Computed values

We ran DFT (PBEsol) on the band of the C-H stretch of CH bonded to two C and Ru (4 modes per cell) at the reacting site before the step O-Ru(EtCp)* + N2H4 → O-Ru(NHNH2)* + EtCpH (earlier: Ru(EtCp)(dmpd) binds at O-H and loses dmpd as Hdmpd; dmpd = 2,4-dimethylpentadienyl) on low-cristobalite SiO$_{2}$(101) (single-silanol coverage: 4.9 nm⁻²) (A$_{cell}$ = 1.6 nm²) (remark: not checked against measurements; another conformer than in r2SCAN+rVV10) and found that its IR intensity per cell with the field normal to the surface is 1.7 km/mol.

We ran ωB97M-V/SMD//B3LYP-D4 on the reaction of SiH(SiH$_{3}$)(OH)-SiH$_{3}$ with H$_{2}$O$_{2}$/NH$_{3}$ in water (Si-Si bond oxidation, silicon cluster model) (stepwise oxidation by 1 molar preassociated etchant with 3 added explicit waters) (remark: this method missed its lab check) and found that its Δ‡G at 25 °C (greatest increase from the reactants or any preceding local minimum) is 48.5 kJ/mol and its base-10 logarithm of the per-bond Eyring rate in s⁻¹ at 25 °C and a pre-associated etchant concentration of 1 mol L⁻¹ is 4.3.

When solid Mg(thf)(C5H5)2 (molecular solid crystallizing in C2/c, primitive cell containing 2 formula units) is calculated with rev-vdW-DF2 (remark: this method missed its lab check on differences between like compounds; probably too high, as the crystal has no thermal expansion or disorder; a very soft mode may overstate the entropy and pressure), the ΔS$_{sub}$(298 K, 1 bar) is 260 J/(mol K).

We ran HSE06 on r²SCAN+rVV10 geometries on Na and Ga co-doped wurtzite ZnO (8.33% and 8.33% of cation sites, respectively) (zero stress, single Zn$_{40}$Na$_{4}$Ga$_{4}$O$_{48}$ SQS, lowest-energy unconstrained switching path found, 48 f.u. reversed) (remark: not checked against measurements) and found that its energy barrier for polarization reversal is 44.9 meV per formula unit.

We ran r²SCAN+rVV10 on the band of the C-C stretch of CH2 bonded to C and Ru (mixed with the C-C stretch of CH3 bonded to C; one mode per cell) at the reacting site after the step Ru(dmbd)(CO)3 → Ru(dmbd)(CO)2* + CO* (dmbd = 2,3-dimethylbutadiene) on bare (111)-oriented Al (A$_{cell}$ = 1.1 nm²) (remark: such values missed their lab check in r2SCAN+rVV10; the product may have lower forms) and found that its band position (harmonic approximation) is 1290 cm⁻¹.

We ran r²SCAN on PBEsol geometries on Ga randomly substituted for Al in copper dialuminide [I4/mcm] (concentration 9% on the aluminum sublattice, 6.2 per 100 sites overall) and found that its approximate relative contribution of copper to the PDOS at E$_{F}$ is 51 %, its approximate relative contribution of aluminum to the PDOS at E$_{F}$ is 38 % and its approximate relative contribution of gallium to the PDOS at E$_{F}$ is 10 %.

We ran r²SCAN-D4//ωB97X-D3(BJ) on the metathesis reaction NbH$_{2}$F$_{3}$ + SiH$_{4}$ → NbH$_{3}$F$_{2}$ + SiH$_{3}$F in the gas phase (remark: not checked against measurements) and found that its activation enthalpy at 298 K relative to the separated reactants on the singlet surface is 41.1 kJ/mol.

When the gas-phase conversion of SnCl$_{2}$ to Sn(SiCl$_{3}$)Cl via silylation by SiHCl$_{3}$ with release of HCl is calculated with r²SCAN-D4//ωB97X-D3(BJ) (remark: not checked against measurements; the saddle lies below the separated products), the activation enthalpy at 298 K relative to the separated reactants on the singlet surface is 113.0 kJ/mol.

When an O atom (bonded to 2 Ga and 1 Zn; 2.94 Å from the defect) at an O vacancy (charge 0; the missing O was bonded to 2 Ga and 2 Zn; nearest metals Ga at 1.5 Å, Zn at 1.6 Å, Zn at 2.3 Å, Ga at 2.7 Å and Ga at 3.5 Å) in amorphous In-Ga-Zn oxide (In:Ga:Zn = 1:3:6) is calculated with DFT (r2SCAN) (remark: such values missed their lab check; a learned potential made the glass), the NQCC C_Q for ¹⁷O is 5.73 MHz and the asymmetry parameter η of the electric field gradient tensor is 0.31.

When Mn incorporated on an interfacial Sc lattice site in a commensurate Al$_{3}$Sc(111)/Ru(0001) heterostructure (A = 0.87 nm² per solute, coincidence lattice of 3:13 surface meshes, azimuthal rotation 16.1°, Ru strained by 2.7% and 2.7%) is calculated with DFT (r2SCAN) (remark: this method missed its lab check; an idealized interface, with no sites tried inside the Ru; the conductor would break within itself first), the Rice-Wang strengthening energy per solute atom (positive = strengthening, negative = embrittling), solute remaining on the Ru surface is 1.54 eV and the change in the Griffith work of interfacial separation due to the solute (solute on the Ru fracture surface) is 0.28 J/m².

We ran hybrid DFT (HSE06) on an interstitial H atom near the interface of a Si$_{2}$N$_{2}$O layer on Si(001) (depth of 0.4 Å in amorphous Si$_{2}$N$_{2}$O from interface 2, 1 N neighbor(s) in charge state +1, 1 N neighbor(s) in charge state -1) (remark: one site in one model) and found that its total spin moment in charge state +1 is 0.00 μ_B, its minimum bond length at the H atom (H–N bond), charge state +1 is 1.002 angstrom and its q$_{IAO}$(H), charge state +1 is 0.30 e.

When the bcc Mo Σ19 (116)[1-10] symmetric tilt grain boundary containing Fe (1 solute atom per 0.61 nm²) is calculated with RPBE (remark: only its sign in r2SCAN was checked against measurements), the Δ(2γ_int) per solute atom in the Rice-Wang model, solute in the as-cleaved position (negative = embrittling) is 0.25 eV.

We ran ωB97M-V/SMD//B3LYP-D4 with no outer waters and a literature proton hydration energy on the aqueous-phase deprotonation reaction [Pt(C$_{3}$H$_{4}$N$_{2}$)(H$_{2}$O)$_{3}$]²⁺ → [Pt(C$_{3}$H$_{4}$N$_{2}$)(OH)(H$_{2}$O)$_{2}$]⁺ + H⁺ (ligand, in any protonation state: imidazole) (remark: this method missed its lab check; the method's mean absolute error on like measurements is 4.1 log units) and found that its pKa value at 25 °C is -1.9 and its standard Gibbs free energy change for the reaction at 25 °C is -11.1 kJ/mol.

When the reaction Ir(CH2CHCH2)(CO)3(g) + 3 (CH3)2NNH2(g) → Ir(s) + 3 CH3NCH2(g) + 3 HCN(g) + 3 CO(g) + 11/2 H2(g) is calculated with ωB97M-V with measured sublimation enthalpies (remark: this method missed its lab check), the ΔH(298 K) of reaction is 4.98 eV.

When a Si atom (bonded to 1 H at 1.48 Å and 4 O at 1.67 to 1.76 Å; bonded to the added H; 4.7 Å into the amorphous SiO2 from the interface) at interstitial H (charge -1; 4.7 Å into the amorphous SiO2 from the interface) in a stack of m-HfO$_{2}$(001) on a-SiO$_{2}$ is calculated with HSE06 ΔSCF (remark: atoms' shifts narrowly missed their lab check; one small model of the interface; the frozen core made Si's shifts 12% too large in test molecules), the core-level shift (CLS) of Si 2p from its mean binding energy inside the pristine (defect-free) amorphous SiO$_{2}$ is -2.51 eV.

When Ta diffusion along the coincidence interface of Ru(0001) with Si-terminated 3C-SiC(111) (4:3 lattice match, 30° rotation, strains of 1.4% and 1.4% in SiC) is calculated with DFT (r2SCAN) (remark: this method missed its lab check; an idealized interface), the excess energy of Ta on a substitutional site over the most favorable Ta configuration there is 0.00 eV and the ΔE(Ta_Ru–V_Ru) vs. the lowest-energy Ta configuration there is 2.03 eV.

When AlN(10-10) whose top Al and N atoms carry one NH$_{2}$ and one H respectively, after Br has displaced 6.5 NH$_{2}$ per nm² (A = 0.93 nm² per surface cell) is calculated with HSE06//r²SCAN+rVV10, the change in the vacuum level from the unmodified surface, with potentials aligned deep in the slab is 2.36 eV.

When atomic chlorine adsorbed on the Si-terminated (111) surface of CoSi$_{2}$ with 3.6 preadsorbed N(CH$_{3}$)$_{2}$ per nm² (lateral cell area: 1.12 nm²) is calculated with RPBE//rev-vdW-DF2 (remark: the same calculation in rev-vdW-DF2 missed its lab check on clean surfaces), the binding energy to the surface (negative if bound) is -2.65 eV and the change in adsorbate binding energy from the clean surface (positive = weakened, negative = strengthened) is 0.09 eV.

We ran r²SCAN with HSE06 band edges on a platinum atom occupying an indium lattice site (Pt$_{\mathrm{In}}$) in ordered In$_{0.25}$Al$_{0.75}$P [P-43m] (atomically ordered alloy) and found that its ZPL energy for hole capture by the -1 charge state is 1.42 eV, its Franck–Condon shift for hole capture at charge -1 is 0.23 eV, its average phonon energy for hole capture in charge state -1 is 33 meV, its lower limit of the Huang-Rhys parameter for hole capture at q = -1 is 6.9, its classical NMP hole-capture barrier (initial charge state -1) is 1.53 eV and its photoluminescence linewidth at 300 K for recombination of a valence-band hole with the defect in charge state -1 is 0.27 eV.

When a Ga atom (with a share of the trapped electrons; neighbours O at 1.86, 1.88 and 1.98 Å; nearest metal Ga at 2.38 Å; 1.7 Å from the defect) at an O vacancy with one H 3.9 Å away (charge -1; as H on metal; the missing O was bonded to 2 Ga and 2 Zn; the metals nearest to the vacant site are Ga at 1.4 Å, Ga at 1.7 Å, Ga at 2.1 Å, Ga at 3.0 Å and Ga at 3.6 Å) in amorphous Ga-Zn mixed oxide with a molar Ga-to-Zn ratio of 5:1 is calculated with DFT (r2SCAN) (remark: such values missed their lab check; a learned potential made the glass; metals trap two of the electrons), the ⁷¹Ga quadrupolar coupling constant C_Q is -28.2 MHz and the asymmetry parameter η of the electric field gradient tensor is 0.74.

We ran ωB97X-D3(BJ) on gaseous GaCl2(hmds)⁻ (doublet, anion of: (bis(trimethylsilyl)amido)dichlorogallium) and found that its max. Hirshfeld spin on any one Cl atom is 0.10 and its Hirshfeld spin population on the bis(trimethylsilyl)amido ligand is 0.15.

When the recoil ejection of Cl from the surface of hydroxylated monoclinic HfO2(001), with 7.6 bridging OH per nm², then modified (OH replaced by Cl: 0.9 per nm²) (kick along the outward normal to the Cl atom, which has 2 Cl-Hf bonds to the surface and is outermost, 1.06 nm² cell at 0 K, one trajectory after a recoil of 6.525 eV) is calculated with r²SCAN molecular dynamics, the atomic-sphere magnetic moment of the Cl at t = 8.8 fs is 0.00 μ_B, the atomic-sphere magnetic moment of the Cl at t = 17.8 fs is 0.00 μ_B, the atomic-sphere magnetic moment of the Cl at t = 28.3 fs is 0.00 μ_B, the atomic-sphere magnetic moment of the Cl at t = 38.8 fs is 0.00 μ_B, the atomic-sphere magnetic moment of the Cl at t = 50.8 fs is 0.00 μ_B and the atomic-sphere magnetic moment of the Cl at t = 62.8 fs is 0.00 μ_B.

We ran r²SCAN+rVV10//rev-vdW-DF2 on SiH$_{4}$* on Si-terminated PtSi(011) (b < a < c) at a preadsorbed F coverage of 5.1 nm⁻² (lateral cell area: 1.58 nm²) (remark: the same calculation in rev-vdW-DF2 missed its lab check on clean surfaces; it may split as it lands) and found that its binding energy to the surface (negative if bound) is -0.30 eV and its change in adsorbate binding energy from the clean surface (positive = weakened, negative = strengthened) is -0.06 eV.

When a single Ir atom adsorbed at the B step edge (triangular microfacet) of Zr(0001) is calculated with transition-state theory on PBEsol (remark: the same calculation in r2SCAN+rVV10 missed its lab check on barriers), the k$_{hop}$,down per path (T = 25 °C) is 3.2e-22 s⁻¹, the k$_{hop}$,down per path (T = 100 °C) is 2.1e-15 s⁻¹, the k$_{hop}$,down per path (T = 250 °C) is 1.2e-07 s⁻¹ and the k$_{hop}$,down per path (T = 400 °C) is 0.0023 s⁻¹.

We ran RPBE//rev-vdW-DF2 on the dissociation of adsorbed SiHF$_{3}$ into adsorbed SiHF$_{2}$ and F on Mo/Si-terminated tetragonal MoSi$_{2}$(110) (remark: it probably has a faster way to split) and found that its forward barrier E$_{a}$,fwd, referenced to the adsorbed reactant is 1.25 eV and its E$_{TS}$ − E(gas-phase reactant) is 0.74 eV.

When an O atom (neighbours Ga at 1.88 Å (which has 4 O), Zn at 1.98 Å (4 O), In at 2.12 Å (6 O)) in amorphous 4:1:1 indium-gallium-zinc oxide (defect-free quenched configuration #7, spectral broadening 1 eV, measured ZnO peak used as the energy calibration standard) is calculated with r²SCAN with half a core hole (remark: not checked against measurements; a learned potential made the glass), the peak absorption cross section at the oxygen K edge (1st peak out of 4) is 0.90 Mb, the maximum cross-section σ$_{max}$ of O K-edge absorption peak 2 of 4 is 1.21 Mb, the photoabsorption cross-section σ at the 3rd of 4 O K-edge peaks is 0.47 Mb and the absolute height of the 4th of 4 oxygen K-edge XAS peaks is 0.46 Mb.

We ran DFT (r2SCAN) on crystalline GaAlAs$_{2}$ (P-4m2) with 3.4×10²⁰ cm⁻³ of Si impurities at 3.12% Ga-site occupancy (non-SOC calculation, ordered alloy host at its undoped r2SCAN lattice constants, periodic neutral impurity array) (remark: the same calculation in HSE06 missed its lab check) and found that its Burstein–Moss shift of the undoped host at the same electron concentration in the rigid-band approximation is 0.312 eV, its m*$_{opt}$ (undoped host, rigid bands, same electron concentration) is 0.277 m0 and its unscreened free-carrier plasma energy from rigid filling of the undoped host's conduction bands to the same electron concentration is 1.31 eV.

We ran LAK on r²SCAN geometries on a Ga atom (bonded to 4 O at 1.81 to 1.86 Å) in amorphous 1:1:2 indium-gallium-zinc oxide (melt-quench model no. 7, without defects) (remark: such values missed their lab check; a learned potential made the glass) and found that its ⁷¹Ga quadrupolar coupling constant C_Q is 9.6 MHz.

When AlClF$_{2}$* → AlClF* + F* on the Al-terminated Ni$_{2}$Al$_{3}$(10-11) surface is calculated with optB88-vdW//rev-vdW-DF2 (remark: this method puts whole depositions too far uphill), the ΔE of reaction with adsorbates at infinite separation is 0.37 eV.

We ran hybrid DFT (HSE06) on oxygen vacancy near the HfO$_{2}$/GaAs(110) interface (interface 1, upper (110) surface of GaAs adjoining HfO$_{2}$: site 0.0 Å within GaAs, bonded to 1 Ga + 1 Hf) (remark: one site in one model; a metastable level; this method missed its lab check) and found that its trap energy E$_{T}$ − E$_{v}$ in GaAs band-edge reference, vertical transition +2 → +1 is 0.79 eV, its relaxation energy after the vertical transition from charge +2 to +1 is 0.75 eV and its mass-weighted displacement ΔQ between charge states +2 and +1 is 7.4 amu^½ Å.

When the band of the antisymmetric Si-O stretch of O bonded to C and Si (mixed with the O-C stretch of CH3 bonded to O; one mode per cell) at the reacting site after the step Si-H* + SiPh(OMe)3 → Si-SiPh(OMe)2* + MeOH on H-passivated Si(100)-2×1 surface made up of H–Si–Si–H dimers (A$_{cell}$ = 1.2 nm²) is calculated with r²SCAN+rVV10 (remark: the product may have lower forms), the average interatomic distance in the bonds that stretch is 1.642 angstrom, the interatomic force constant along the bond axis, from the Cartesian Hessian is 24.1 eV/Å² and the band composition (share of the assigned motion) is 73 %.

When the [Pd(C$_{10}$H$_{12}$N$_{2}$O$_{8}$)]²⁻ anion in water (square planar, singlet, ligand bound by 2 amine N and 2 carboxyl O; ligand, in any protonation state: ethylenediaminetetraacetate) is calculated with ωB97M-V/SMD//B3LYP-D4 with 12 explicit outer waters, the Σq_IAO(outer H2O) is -0.62 e.